Calculated properties

RPBE//rev-vdW-DF2 run on Al3 Ni2(01-12) surface (P-3m1), axes: 4.0 × 4.0 × 4.9 Å (remark: not checked against measurements) finished: WF = 4.57 eV
transition-state theory on rev-vdW-DF2//r2SCAN+rVV10 run on bare Ge(100), with buckled dimers (p(2×2)), reaction MoO2Cl2 → MoO2Cl* + Cl* (dissociative adsorption), 1.28 nm² cell (remark: r2SCAN+rVV10 missed its lab check on barriers) finished: base-10 logarithm of the rate constant (s⁻¹) at 100 °C, with the adsorbed state as the initial state = 11.0, base-10 logarithm of the rate constant (s⁻¹) at 200 °C, with the adsorbed state as the initial state = 11.4, base-10 logarithm of the rate constant (s⁻¹) at 300 °C, with the adsorbed state as the initial state = 11.6, base-10 logarithm of the rate constant (s⁻¹) at 400 °C, with the adsorbed state as the initial state = 11.8